1. amorphous Ga-Zn-O with Ga:Zn = 1:2, O atom (bonded to 4 Zn; 3.28 Å from the defect) at an O vacancy (charge 0; the missing O was bonded to 4 Zn; nearest metals Zn at 1.5 Å, Zn at 1.5 Å, Zn at 1.8 Å, Ga at 2.9 Å and Zn at 3.0 Å): DFT (r2SCAN) (remark: such values missed their lab check; a learned potential made the glass) NQCC C_Q for ¹⁷O 1.62 MHz, asymmetry parameter of the nuclear quadrupole interaction 0.37
2. amorphous 1:1:4 indium-gallium-zinc oxide, O atom (bonded to 4 Zn; 3.00 Å from the defect) at an O vacancy holding one H (charge -1; as H on metal; the missing O was bonded to 1 Ga and 2 Zn; nearest metals Zn at 1.6 Å, Zn at 1.7 Å, Zn at 2.1 Å, Zn at 2.2 Å and Zn at 3.3 Å): DFT (r2SCAN) (remark: such values missed their lab check; a learned potential made the glass; it may ionize in a larger cell; metals trap two of the electrons, and in HSE06 such forms are almost never as stable as charge +1; includes a lasting rearrangement of the glass) NQCC C_Q for ¹⁷O -1.84 MHz, asymmetry parameter of the nuclear quadrupole interaction 0.47
3. amorphous Ga-Zn oxide (Ga:Zn = 1:1), O atom (bonded to 2 Ga and 1 Zn; 2.69 Å from the defect) at interstitial H (charge -1; as H on metal; nearest metals Zn at 1.7 Å, Zn at 1.9 Å, Ga at 2.4 Å, Ga at 3.2 Å and Zn at 3.3 Å): LAK on r²SCAN geometries (remark: such values missed their lab check; a learned potential made the glass; usually not the lowest form at this charge) NQCC C_Q for ¹⁷O 4.29 MHz
4. amorphous 3:2:1 indium-gallium-zinc oxide, O atom (bonded to 2 In, 1 Ga and 1 Zn at 1.86 to 2.44 Å), defect-free, melt-quenched sample 2: LAK on r²SCAN geometries (remark: such values missed their lab check; a learned potential made the glass) NQCC C_Q for ¹⁷O -3.46 MHz
5. InGaZnO4 (amorphous, quench rate = 270 K/ps), O atom (bonded to 1 Ga and 3 Zn; to 1 Ga and 2 Zn without the defect; 2.74 Å from the defect) at interstitial H (charge -1; as H on metal; nearest metals Zn at 1.6 Å, Zn at 1.8 Å, In at 2.7 Å, Zn at 3.2 Å and Zn at 3.6 Å): DFT (r2SCAN) (remark: such values missed their lab check; a learned potential made the glass; the structure isn't a minimum in HSE06; usually not the lowest form at this charge) NQCC C_Q for ¹⁷O -3.87 MHz, asymmetry parameter of the nuclear quadrupole interaction 0.18
6. amorphous Ga-Zn-O with Ga:Zn = 1:5, O atom (bonded to 1 Ga and 2 Zn; 2.16 Å from the defect) at interstitial H (charge +1; as a hydroxyl; nearest metals Zn at 2.4 Å, Zn at 2.5 Å, Zn at 2.5 Å, Zn at 2.6 Å and Zn at 2.6 Å): HSE06 on r²SCAN geometries (remark: such values missed their lab check; a learned potential made the glass) NQCC C_Q for ¹⁷O 5.42 MHz
7. amorphous 2:1:1 indium-gallium-zinc oxide, O atom (bonded to 2 In, 1 Ga and 1 Zn; 2.88 Å from the defect) at interstitial H (charge +1; as a hydroxyl; nearest metals Zn at 2.4 Å, Ga at 2.5 Å, In at 2.6 Å, In at 2.7 Å and In at 2.7 Å): HSE06 on r²SCAN geometries (remark: such values missed their lab check; a learned potential made the glass; the sign means little, as η is near 1) NQCC C_Q for ¹⁷O -2.35 MHz
8. amorphous 4:2:3 indium-gallium-zinc oxide, O atom (of a hydroxyl; neighbours Zn at 1.94 Å (which has 4 O), In at 2.15 Å (5 O); H at 0.971 Å; 0.97 Å from the defect) at an O vacancy holding two H (charge +2; as one H on metal and a hydroxyl; the missing O was bonded to 1 In, 1 Ga and 2 Zn; nearest metals Ga at 1.8 Å, Zn at 2.1 Å, In at 2.5 Å, Zn at 2.9 Å and Zn at 3.5 Å): LAK on r²SCAN geometries (remark: such values missed their lab check; a learned potential made the glass) NQCC C_Q for ¹⁷O -6.41 MHz, asymmetry parameter of the nuclear quadrupole interaction 0.44
9. amorphous 3:1:1 indium-gallium-zinc oxide, O atom (bonded to 4 In at 2.15 to 2.31 Å), defect-free, melt-quenched sample 2: DFT (r2SCAN) (remark: such values missed their lab check; a learned potential made the glass; the sign means little, as η is near 1) NQCC C_Q for ¹⁷O -1.98 MHz, asymmetry parameter of the nuclear quadrupole interaction 0.99
10. amorphous 10:1:1 indium-gallium-zinc oxide, O atom (bonded to 3 In and 1 Zn at 1.92 to 2.19 Å), defect-free, melt-quenched sample 4: DFT (r2SCAN) (remark: such values missed their lab check; a learned potential made the glass; the sign means little, as η is near 1) NQCC C_Q for ¹⁷O 2.54 MHz, asymmetry parameter of the nuclear quadrupole interaction 0.90
11. amorphous 1:3:2 indium-gallium-zinc oxide, O atom (bonded to 1 In and 3 Zn at 2.02 to 2.04 Å), defect-free, melt-quenched sample 7: DFT (r2SCAN) (remark: such values missed their lab check; a learned potential made the glass) NQCC C_Q for ¹⁷O -2.38 MHz, asymmetry parameter of the nuclear quadrupole interaction 0.48
12. amorphous In-Ga-O with In:Ga = 1:1, O atom (bonded to 3 In and 1 Ga at 2.11 to 2.28 Å), defect-free, melt-quenched sample 4: DFT (r2SCAN) (remark: such values missed their lab check; a learned potential made the glass) NQCC C_Q for ¹⁷O -2.46 MHz, asymmetry parameter of the nuclear quadrupole interaction 0.23
13. amorphous 5:1:3 indium-gallium-zinc oxide, O atom (bonded to 4 In; to 3 In and 1 Zn without the defect; 3.95 Å from the defect) at interstitial H (charge +1; as a hydroxyl; nearest metals Zn at 2.4 Å, In at 2.7 Å, In at 2.9 Å, In at 2.9 Å and In at 2.9 Å): HSE06 on r²SCAN geometries (remark: such values missed their lab check; a learned potential made the glass; includes a lasting rearrangement of the glass) NQCC C_Q for ¹⁷O 2.38 MHz
14. amorphous 1:2:1 indium-gallium-zinc oxide, O atom (bonded to 1 In and 2 Ga; 2.74 Å from the defect) at an O vacancy holding two H (charge +2; as one H on metal and a hydroxyl; the missing O was bonded to 1 In, 2 Ga and 1 Zn; nearest metals Zn at 1.8 Å, In at 2.0 Å, Ga at 2.4 Å, Ga at 2.8 Å and Ga at 3.2 Å): LAK on r²SCAN geometries (remark: such values missed their lab check; a learned potential made the glass; includes a lasting rearrangement of the glass) NQCC C_Q for ¹⁷O 4.65 MHz
15. amorphous In-Ga-Zn oxide (In:Ga:Zn = 2:1:2), O atom (of a hydroxyl; neighbours Ga at 1.90 Å (which has 4 O), Zn at 2.06 Å (4 O), Zn at 2.24 Å (5 O); H at 1.008 Å; 1.01 Å from the defect) at interstitial H (charge -1; as a hydroxyl; nearest metals Zn at 2.3 Å, Ga at 2.5 Å, Ga at 2.5 Å, Zn at 2.6 Å and Zn at 2.8 Å): LAK on r²SCAN geometries (remark: such values missed their lab check; a learned potential made the glass; metals trap two of the electrons, and in HSE06 such forms are almost never as stable as charge +1; the sign means little, as η is near 1) NQCC C_Q for ¹⁷O -3.99 MHz, asymmetry parameter of the nuclear quadrupole interaction 1
16. amorphous In-Ga-Zn oxide (In:Ga:Zn = 4:1:1), O atom (bonded to 2 In and 2 Zn; 2.87 Å from the defect) at an O vacancy holding one H (charge -1; as H on metal; the missing O was bonded to 3 In and 1 Zn; nearest metals Ga at 1.7 Å, In at 1.7 Å, In at 2.5 Å, In at 2.9 Å and Zn at 3.2 Å): LAK on r²SCAN geometries (remark: such values missed their lab check; a learned potential made the glass; metals trap two of the electrons, and in HSE06 such forms are almost never as stable as charge +1) NQCC C_Q for ¹⁷O 2.26 MHz
17. amorphous In-Zn-O with In:Zn = 1:3, O atom (neighbours Zn at 1.84 Å (which has 4 O), Zn at 1.84 Å (4 O), In at 2.11 Å (4 O); H at 2.26 Å; 2.26 Å from the defect) at an O vacancy holding one H (charge -1; as H on metal; the missing O was bonded to 1 In and 3 Zn; nearest metals In at 1.4 Å, Zn at 1.8 Å, Zn at 2.1 Å, Zn at 2.7 Å and Zn at 3.3 Å): DFT (r2SCAN) (remark: such values missed their lab check; a learned potential made the glass; it may ionize in a larger cell; metals trap two of the electrons, and in HSE06 such forms are almost never as stable as charge +1) NQCC C_Q for ¹⁷O 5.91 MHz, asymmetry parameter of the nuclear quadrupole interaction 0.24
18. amorphous 1:3:6 indium-gallium-zinc oxide, O atom (bonded to 1 Ga and 2 Zn; 2.54 Å from the defect) at interstitial H (charge -1; as H on metal; nearest metals Zn at 1.7 Å, In at 1.9 Å, Zn at 2.8 Å, Zn at 2.9 Å and Zn at 3.2 Å): LAK on r²SCAN geometries (remark: such values missed their lab check; a learned potential made the glass; usually not the lowest form at this charge) NQCC C_Q for ¹⁷O 4.42 MHz
19. amorphous Ga-Zn oxide (Ga:Zn = 2:1), O atom (bonded to 2 Ga and 2 Zn at 1.90 to 2.12 Å), defect-free, quenched sample 1: HSE06 on r²SCAN geometries (remark: such values missed their lab check; a learned potential made the glass) NQCC C_Q for ¹⁷O -2.43 MHz
20. amorphous In-Zn-O with In:Zn = 1:2, O atom (bonded to 3 In; to 3 In and 1 Zn without the defect; 3.87 Å from the defect) at an O vacancy (charge +2; the missing O was bonded to 4 In; nearest metals In at 2.1 Å, In at 2.2 Å, In at 2.4 Å, In at 2.8 Å and Zn at 3.0 Å): LAK on r²SCAN geometries (remark: such values missed their lab check; a learned potential made the glass; includes a lasting rearrangement of the glass) NQCC C_Q for ¹⁷O 3.13 MHz
21. amorphous 2:1:3 indium-gallium-zinc oxide, O atom (bonded to 2 In, 1 Ga and 1 Zn; 3.03 Å from the defect) at interstitial H (charge -1; as H on metal; nearest metals In at 1.8 Å, In at 2.5 Å, In at 2.9 Å, In at 3.2 Å and Zn at 3.3 Å): LAK on r²SCAN geometries (remark: such values missed their lab check; a learned potential made the glass; usually not the lowest form at this charge) NQCC C_Q for ¹⁷O 2.41 MHz
22. a-In2O3, O atom (bonded to 4 In; 2.75 Å from the defect) at interstitial H (charge -1; as H on metal; nearest metals In at 1.8 Å, In at 2.3 Å, In at 2.5 Å, In at 2.5 Å and In at 3.2 Å): LAK on r²SCAN geometries (remark: such values missed their lab check; a learned potential made the glass; usually not the lowest form at this charge) NQCC C_Q for ¹⁷O 4.48 MHz
23. amorphous In-Ga-Zn oxide (In:Ga:Zn = 2:2:1), O atom (bonded to 2 Ga and 1 Zn; 2.91 Å from the defect) at interstitial H (charge +1; as a hydroxyl; nearest metals Ga at 2.3 Å, Ga at 2.5 Å, Zn at 2.6 Å, In at 2.7 Å and Zn at 3.2 Å): LAK on r²SCAN geometries (remark: such values missed their lab check; a learned potential made the glass) NQCC C_Q for ¹⁷O 5.43 MHz
24. amorphous 1:4:1 indium-gallium-zinc oxide, O atom (bonded to 1 In and 3 Ga at 1.92 to 2.52 Å), defect-free, melt-quenched sample 1: DFT (r2SCAN) (remark: such values missed their lab check; a learned potential made the glass) NQCC C_Q for ¹⁷O 2.24 MHz, asymmetry parameter of the nuclear quadrupole interaction 0.60
25. a-Ga2O3, O atom (bonded to 3 Ga at 1.87 to 1.97 Å) (the 2nd highest in coupling of 3 such), defect-free, melt-quenched sample 2: r²SCAN with semicore states (remark: such values missed their lab check; a learned potential made the glass) NQCC C_Q for ¹⁷O 5.96 MHz
26. amorphous In-Zn-O with In:Zn = 1:1, O atom (bonded to 4 In; 3.31 Å from the defect) at interstitial H (charge -1; as a hydroxyl; nearest metals Zn at 2.7 Å, In at 2.7 Å, In at 2.8 Å, Zn at 2.8 Å and In at 3.0 Å): HSE06 on r²SCAN geometries (remark: such values missed their lab check; a learned potential made the glass; it may ionize in a larger cell; metals trap two of the electrons, and in HSE06 such forms are almost never as stable as charge +1; includes a lasting rearrangement of the glass) NQCC C_Q for ¹⁷O 1.92 MHz
27. amorphous In-Zn oxide (In:Zn = 5:1), O atom (bonded to 4 In at 2.17 to 2.28 Å), defect-free, quenched sample 1: DFT (r2SCAN) (remark: such values missed their lab check; a learned potential made the glass) NQCC C_Q for ¹⁷O 2.93 MHz, asymmetry parameter of the nuclear quadrupole interaction 0.57